intermetallic TiRh$_4$Zn$_2$Al in No. 123, Ta atom occupying a Ti lattice site, on 1 of 4 sublattice sites by DFT (r2SCAN) => average DOS within approximately ±0.4 eV of the Fermi level 0.213 states/eV per atom
intermetallic ScCoPt$_2$ in No. 123 by SOGGA11 => volume per atom 15.2 Å³/atom
Tl$_5$BiTe$_4$ (thallium bismuth telluride) in No. 12, (100) facet, d$_{slab}$ = 9.6 Å by r2SCAN+SOC (remark: doubtful: it includes the strain energy of another functional's geometry) => E$_{surf}$ 0.13 J m⁻²
Hf$_3$Ti$_4$N$_7$ (hafnium titanium nitride) in No. 107, C atom occupying a N lattice site (site 1 of 7), doped with 14.3% carbon by HSE12s => average DOS within approximately ±0.4 eV of the Fermi level 0.273 states/eV per atom
Sr2In3Bi2 in C2/m, (100) surface, 5.6 Å film by MS1 (remark: doubtful) => work function φ 3.33 eV
Hf4AuGeN2 in P-6m2, (11-20) surface, 8.0 Å film by hybrid DFT (HSE06) => average DOS within approximately ±0.2 eV of the Fermi level 0.378 states/eV per atom
In$_2$MnMoO$_6$ (indium manganese molybdenum oxide) in No. 146 by DFT (r2SCAN) => E$_f$ -1.87 eV/atom
Hf$_5$Si$_4$ (hafnium silicide) in No. 92, Ti atom occupying a Hf lattice site (6-fold site), on 1 of 20 sublattice sites by optPBE-vdW (remark: doubtful: it includes the strain energy of another functional's geometry) => substitution energy E$_{sub}$ -0.15 eV
Mg$_2$YCu$_2$Ge$_2$ (magnesium yttrium copper germanide) in No. 166, Si atom occupying a Ge lattice site, on 1 of 14 sublattice sites by DFT (r2SCAN) => lattice parameter a 4.213 angstrom, c lattice constant 24.31 angstrom, average of the 3 shortest interatomic distances from the doping site 2.376 angstrom, change in average atomic volume -0.210 %
Ta$_3$B$_2$ (tantalum boride) in No. 127, Hf atom occupying a Ta lattice site (12-fold site), on 1 of 24 sublattice sites by DFT (r2SCAN) (remark: doubtful: the average over energy may be far from the value at the Fermi level itself, and can even change the other way) => average DOS within approximately ±0.4 eV of the Fermi level 0.287 states/eV per atom
LaCO in C2/m, (010) surface, 7.9 Å film by DFT-PBEsol => electron affinity 1.83 eV
Cd$_4$SSe$_3$ in No. 25, P atom occupying a S lattice site, on 1 of 4 sublattice sites by PBEsol+D3 (remark: doubtful: it includes the strain energy of another functional's geometry) => substitution energy E$_{sub}$ 2.43 eV
intermetallic Y$_2$ScZn in No. 99, Lu atom occupying an Y lattice site (next to 1 Sc, 8 Y and 4 Zn), on 1 of 16 sublattice sites by SevenNet-l3i5 (machine-learned potential) => substitution energy E$_{sub}$ 0.07 eV
AgIn$_4$AlTe$_8$ (silver indium aluminum telluride) in No. 111, Sb atom occupying a Te lattice site (next to 1 Ag and 2 In), on 1 of 16 sublattice sites by PET-OMat-S (machine-learned potential) => substitution energy E$_{sub}$ 0.98 eV
Al$_3$AsSb$_2$ in No. 119, neutral As monovacancy, 54-site supercell by HSEsol (remark: doubtful) => total magnetic moment per cell 1 μB
Ni$_2$Pd$_2$AsP in No. 99 by HSEsol => volume per atom 12.9 Å³/atom
antifluorite ReK$_2$Br$_6$ in No. 225 by PET-OMat-S (machine-learned potential) (remark: not the ground state) => G$_{VRH}$ 4.62 GPa, E$_{Hill}$ 12.21 GPa, elastic stiffness constant C$_{11}$ 15.85 GPa, elastic stiffness constant C$_{12}$ 9.07 GPa, elastic stiffness constant C$_{44}$ 5.69 GPa, Poisson's ratio from the Hill-averaged bulk and shear moduli 0.320
CdAg$_3$RbC$_6$N$_6$ in No. 149, neutral Cd on the Ag site, 34-atom cell, chemical potentials of the pure elements by SCAN+rVV10 (remark: doubtful: it includes the strain energy of another functional's geometry) => E$_{form}$ 0.86 eV
ScZrTaO6 in P42nm, neutral Ta vacancy, 36-atom cell by CAM-B3LYP (remark: doubtful) => theoretical largest eigenvalue gap in the neighborhood of the Fermi level 4.773 eV
KTaO3 in R-3, (11-20) surface, 10.9 Å film by hybrid DFT (HSE06) => valence band maximum below the vacuum level 7.42 eV
LaIr$_2$Ge$_2$ (lanthanum iridium germanide) in No. 129, neutral Ge monovacancy (5-fold site), 30-site supercell by DFT (r2SCAN) => mean radial displacement of the defect's first coordination shell (positive outward) -0.015 angstrom, maximum change in position of a host atom 0.257 angstrom
CuPtF$_6$ (copper platinum fluoride) in No. 2, Cr atom occupying a Pt lattice site, on 1 of 6 sublattice sites by DFT-PBEsol => substitution energy E$_{sub}$ -5.27 eV
intermetallic V$_3$Co$_7$ in No. 12 by DFT (r2SCAN) => E$_f$ 0.00 eV/atom
Ru2IrO6 in P-3m1, (10-11) surface, 11.2 Å film by BEEF-vdW => average DOS within approximately ±0.2 eV of the Fermi level 0.336 states/eV per atom
CaLaIrZn in C2 by OFR2 => average DOS within approximately ±0.4 eV of the Fermi level 0.648 states/eV per atom
intermetallic Sc$_2$Co$_3$CuAu$_3$ in No. 8 by DFT (r2SCAN) => Cu–neighbour distance averaged over the 13 closest atoms 2.859 angstrom, Au–neighbour distance averaged over the 13 closest atoms 2.879 angstrom
MgNi$_2$H$_3$ (magnesium nickel hydride) in No. 64, (110) facet, d$_{slab}$ = 4.0 Å by hybrid DFT (HSE06) (remark: doubtful: it includes the strain energy of another functional's geometry) => E$_{surf}$ 0.93 J m⁻²
intermetallic Mg$_2$Au$_9$Zn in No. 123, Hg atom occupying an Au lattice site (site 1 of 4), on 1 of 18 sublattice sites by hybrid DFT (HSE06) => substitution energy E$_{sub}$ 0.42 eV
YAG (Al$_5$Y$_3$O$_{12}$) in No. 230, Hf atom occupying an Y lattice site, on 1 of 12 sublattice sites by r2SCAN+rVV10 => substitution energy E$_{sub}$ 2.65 eV
intermetallic Pt$_2$Pd$_{13}$ in No. 2, neutral Pd monovacancy (site 1 of 7), 30-site supercell by DFT (r2SCAN) => mean radial displacement of the defect's first coordination shell (positive outward) -0.047 angstrom, maximum change in position of a host atom 0.074 angstrom
Ti7BiGa4N4 in P-6m2, middle pair by DFT (r2SCAN) => average DOS within approximately ±0.4 eV of the Fermi level 0.486 states/eV per atom, pair association energy (negative favors association) -0.386 eV
intermetallic RuCo$_2$NiAl$_4$ in No. 123, Pd atom occupying a Ru lattice site, on 1 of 4 sublattice sites by optB88-vdW (remark: doubtful: it includes the strain energy of another functional's geometry) => substitution energy E$_{sub}$ -0.24 eV